* zinc-blende GaAs (F-43m), vacancy of As, in its lowest form at each charge: DFT-HSE06 relaxation volume for q = +3, EF at the VBM 26.4 Å^3, relaxation volume (charge state +3, electron reservoir at the CBM) 82.6 Å^3, strain derivative of the defect formation energy, dE_f/dε, for biaxial tension in the (001) plane, q = +3, EF at the VBM -136 meV/%, slope of defect formation energy vs. tensile strain, uniaxial stress along [110], charge +3, Fermi level at the valence band edge -67 meV/%
* Zr2Si (I4/mcm), chlorine interstitial defect: DFT-r2SCAN defect relaxation volume (192-site supercell) 20.4 Å^3, minimum interatomic distance between the defect atom and Zr 2.32 Å
* InGaZnO4 (P2/m), W on In's site next to interstitial F, with its cations ordered, in its lowest form at each charge: DFT-HSE06 (remark: not checked against measurements) relaxation volume for q = +1, EF at the VBM 8.0 Å^3, relaxation volume (charge state +1, electron reservoir at the CBM) 11.7 Å^3
* rock-salt TiC (Fm-3m), Ir on Ti's site: DFT-PBEsol (remark: not checked against measurements) trace of the relaxation volume tensor -0.4 Å^3, strain derivative of the formation energy under tensile biaxial strain in the (001) plane 11 meV/%, dE_f/dε (uniaxial stress ∥ [100], tensile ε > 0) 4 meV/%
* 3C-SiC (F-43m), copper interstitial defect, ground-state configuration along the migration path: DFT-HSE06 (remark: not checked against measurements) relaxation volume for q = +1, EF at the VBM 10.1 Å^3, relaxation volume (charge state +1, electron reservoir at the CBM) 9.7 Å^3
* sphalerite (ZnS), phosphorus-on-sulfur substitution, energetically preferred configuration in each charge state: DFT-HSE06 (remark: not checked against measurements) relaxation volume for q = +1, EF at the VBM 18.5 Å^3, relaxation volume (charge state +1, electron reservoir at the CBM) 28.6 Å^3, min. slope of formation energy vs. (001) biaxial tensile strain across orientational variants of the defect, q = +1, EF = VBM -114 meV/%, (dE_f/dε_∥)_max over orientations, (001) biaxial strain, tension positive, q = +1, EF = E_VBM 14 meV/%, strain derivative of the defect formation energy for uniaxial stress along [110] (tensile strain positive), charge state +1, EF at the VBM, minimum over defect orientations -59 meV/%, max. dE_f/dε over orientations (uniaxial stress ∥ [110], tensile ε > 0, q = +1, EF = E_VBM) 39 meV/%
* quartz (SiO2) (P3221), chromium interstitial defect, ground-state configuration along the migration path: DFT-r2SCAN (remark: a rival form or path lies close; not checked against measurements) Ω_rel at q = 0 27.8 Å^3
* wurtzite AlN, carbon-on-nitrogen substitution adjacent to a nitrogen monovacancy, ground-state configuration along the migration path: DFT-PBEsol (remark: a rival form or path lies close; not checked against measurements) Ω_rel at q = 0 2.4 Å^3
* θ-Al2O3 (C2/m), N on O's site next to a vacancy of O, in the lowest form on its migration path: DFT-r2SCAN (remark: a rival form or path lies close; not checked against measurements) relaxation volume for q = +1, EF at the VBM 3.3 Å^3, relaxation volume (charge state +1, electron reservoir at the CBM) 10.5 Å^3
* fcc Ir, tungsten substitutional: RPBE (remark: the same calculation in PBEsol missed its lab check) trace of the relaxation volume tensor 1.3 Å^3, strain derivative of the formation energy under tensile biaxial strain in the (111) plane -42 meV/%, dE_f/dε (uniaxial stress ∥ [100], tensile ε > 0) -12 meV/%
* α-GaN, nitrogen self-interstitial adjacent to the nitrogen self-interstitial, energetically preferred configuration in each charge state: DFT-HSE06 (remark: not checked against measurements) relaxation volume for q = +1, EF at the VBM 19.6 Å^3, relaxation volume (charge state +1, electron reservoir at the CBM) 25.7 Å^3, strain derivative of the defect formation energy, dE_f/dε, for biaxial tension in the (001) plane, q = +1, EF at the VBM -586 meV/%, strain derivative of the defect formation energy for uniaxial stress along [100] (tensile strain positive), charge state +1, EF at the VBM, minimum over defect orientations -282 meV/%, max. dE_f/dε over orientations (uniaxial stress ∥ [100], tensile ε > 0, q = +1, EF = E_VBM) -39 meV/%
* periclase (MgO), chlorine-on-oxygen substitution adjacent to an oxygen monovacancy, ground-state configuration along the migration path: DD-r²SCAN (remark: a rival form or path lies close; not checked against measurements) relaxation volume for q = +1, EF at the VBM 15.1 Å^3, relaxation volume (charge state +1, electron reservoir at the CBM) 25.5 Å^3
* hexagonal La2O3 (P-3m1), Ti on La's site, in its lowest form at each charge: DFT-r2SCAN (remark: not checked against measurements) relaxation volume for q = +2, EF at the VBM 1.1 Å^3, relaxation volume (charge state +2, electron reservoir at the CBM) 1.7 Å^3
* diamond (C), carbon self-interstitial adjacent to a hydrogen interstitial defect, energetically preferred configuration in each charge state: DFT-HSE06 Ω_rel at q = 0 12.5 Å^3, min. slope of formation energy vs. (001) biaxial tensile strain across orientational variants of the defect, charge 0 -822 meV/%, (dE_f/dε_∥)_max over orientations, (001) biaxial strain, tension positive, q = 0 -294 meV/%, dE_f/dε for uniaxial stress ∥ [110] (ε > 0 in tension, q = 0, min. over orientations) -428 meV/%, strain derivative of the defect formation energy for uniaxial stress along [110] (tensile strain positive), charge state 0, maximum over defect orientations -143 meV/%
* Ni3Si (Pm-3m), silicon antisite on the nickel site: DFT-r2SCAN defect relaxation volume (216-site supercell) 1.8 Å^3, minimum interatomic distance between the defect atom and Ni 2.37 Å, Q_Bader(Si), defect atom 0.45 e
* body-centered cubic W, helium interstitial defect, ground-state configuration along the migration path: RPBE (remark: the same calculation in PBEsol missed its lab check) trace of the relaxation volume tensor 6.0 Å^3
* m-HfO2, selenium-on-oxygen substitution, energetically preferred configuration in each charge state: DD-r²SCAN (remark: not checked against measurements) Ω_rel at q = 0 5.5 Å^3, dE_f/dε for biaxial strain in the (001) plane, tension positive, q = 0 -360 meV/%, ∂E_form/∂ε for [100] uniaxial loading with free lateral relaxation, tensile strain positive, charge 0 -26 meV/%
* Si-I, single vacancy adjacent to a chlorine interstitial defect, energetically preferred configuration in each charge state: DFT-HSE06 (remark: the spin is unsure) relaxation volume for q = +1, EF at the VBM 10.9 Å^3, relaxation volume (charge state +1, electron reservoir at the CBM) 8.0 Å^3, min. slope of formation energy vs. (001) biaxial tensile strain across orientational variants of the defect, q = +1, EF = VBM -111 meV/%, (dE_f/dε_∥)_max over orientations, (001) biaxial strain, tension positive, q = +1, EF = E_VBM -28 meV/%, strain derivative of the defect formation energy for uniaxial stress along [110] (tensile strain positive), charge state +1, EF at the VBM, minimum over defect orientations -52 meV/%, max. dE_f/dε over orientations (uniaxial stress ∥ [110], tensile ε > 0, q = +1, EF = E_VBM) 13 meV/%
* wurtzite ZnO (P63mc), aluminum-on-zinc substitution adjacent to a zinc monovacancy, energetically preferred configuration in each charge state: HSEsol (remark: not checked against measurements) relaxation volume for q = -1, EF at the VBM -2.8 Å^3, relaxation volume (charge state -1, electron reservoir at the CBM) -5.2 Å^3, strain derivative of the defect formation energy, dE_f/dε, for biaxial tension in the (001) plane, q = -1, EF at the VBM 9 meV/%, strain derivative of the defect formation energy for uniaxial stress along [100] (tensile strain positive), charge state -1, EF at the VBM, minimum over defect orientations -7 meV/%, max. dE_f/dε over orientations (uniaxial stress ∥ [100], tensile ε > 0, q = -1, EF = E_VBM) 9 meV/%
* c-BN, iron-on-boron substitution, energetically preferred configuration in each charge state: DFT-HSE06 (remark: not checked against measurements) relaxation volume for q = -1, EF at the VBM 10.7 Å^3, relaxation volume (charge state -1, electron reservoir at the CBM) 10.2 Å^3, strain derivative of the defect formation energy, dE_f/dε, for biaxial tension in the (001) plane, q = -1, EF at the VBM -421 meV/%, slope of defect formation energy vs. tensile strain, uniaxial stress along [110], charge -1, Fermi level at the valence band edge -213 meV/%
* Re (P63/mmc), migration of the hydrogen interstitial, highest saddle point along the three-dimensional migration path, H with 3 Re in its first coordination shell: DFT-r2SCAN (remark: rough, from a coarse k-mesh) trace of the relaxation volume tensor 3.2 Å^3
* Nb (Im-3m), cadmium substitutional: DFT-PBEsol (remark: this method missed its lab check) trace of the relaxation volume tensor 1.7 Å^3
* face-centered cubic Au, iron substitutional: RPBE (remark: the same calculation in PBEsol missed its lab check) trace of the relaxation volume tensor -4.1 Å^3, strain derivative of the formation energy under tensile biaxial strain in the (111) plane 18 meV/%, dE_f/dε (uniaxial stress ∥ [100], tensile ε > 0) 2 meV/%
* Ru (P63/mmc), fluorine interstitial defect, energetically preferred site, F with 4 neighboring Ru: DFT-r2SCAN (remark: rough, from a coarse k-mesh) trace of the relaxation volume tensor 13.5 Å^3
* B2 NiAl (Pm-3m), Cd on Al's site: DFT-r2SCAN (remark: not checked against measurements) trace of the relaxation volume tensor 6.3 Å^3, strain derivative of the formation energy under tensile biaxial strain in the (001) plane -50 meV/%, dE_f/dε (uniaxial stress ∥ [100], tensile ε > 0) -15 meV/%
* cubic BAs (F-43m), arsenic antisite on the boron site, energetically preferred configuration in each charge state: DFT-HSE06 (remark: not checked against measurements) relaxation volume for q = +1, EF at the VBM 17.6 Å^3, relaxation volume (charge state +1, electron reservoir at the CBM) 16.5 Å^3, strain derivative of the defect formation energy, dE_f/dε, for biaxial tension in the (001) plane, q = +1, EF at the VBM -244 meV/%, slope of defect formation energy vs. tensile strain, uniaxial stress along [110], charge +1, Fermi level at the valence band edge -120 meV/%
* monoclinic Ga2O3, germanium-on-gallium substitution adjacent to a hydrogen interstitial defect, energetically preferred configuration in each charge state: DD-r²SCAN (remark: the pair may not be bound; not checked against measurements) relaxation volume for q = +2, EF at the VBM 1.9 Å^3, relaxation volume (charge state +2, electron reservoir at the CBM) 16.2 Å^3, strain derivative of the defect formation energy, dE_f/dε, for biaxial tension in the (001) plane, q = +2, EF at the VBM -33 meV/%, slope of defect formation energy vs. tensile strain, uniaxial stress along [100], charge +2, Fermi level at the valence band edge -19 meV/%
* beta-Si3N4, magnesium-on-silicon substitution, energetically preferred configuration in each charge state: DFT-HSE06 (remark: not checked against measurements) Ω_rel at q = 0 10.4 Å^3
* zinc-blende AlAs (F-43m), hydrogen interstitial defect, ground-state configuration along the migration path: DFT-HSE06 (remark: not checked against measurements) relaxation volume for q = +1, EF at the VBM 10.6 Å^3, relaxation volume (charge state +1, electron reservoir at the CBM) 7.3 Å^3
* C54 TiSi2 (Fddd), Al on Ti's site: DFT-r2SCAN (remark: not checked against measurements) trace of the relaxation volume tensor 1.1 Å^3, strain derivative of the formation energy under tensile biaxial strain in the (001) plane 11 meV/%, dE_f/dε (uniaxial stress ∥ [100], tensile ε > 0) 25 meV/%
* HfZrO4 (Pc), hydrogen interstitial defect, chemically ordered alloy, most stable configuration at every charge state: DFT-r2SCAN (remark: not checked against measurements) relaxation volume for q = -1, EF at the VBM 3.1 Å^3, relaxation volume (charge state -1, electron reservoir at the CBM) 1.0 Å^3, strain derivative of the defect formation energy, dE_f/dε, for biaxial tension in the (001) plane, q = -1, EF at the VBM -18 meV/%, slope of defect formation energy vs. tensile strain, uniaxial stress along [100], charge -1, Fermi level at the valence band edge 45 meV/%
* Ta (Im-3m), zirconium substitutional: DFT-r2SCAN defect relaxation volume (216-site supercell) 4.1 Å^3, minimum interatomic distance between the defect atom and Ta 2.92 Å, Q_Bader(Zr), defect atom 0.96 e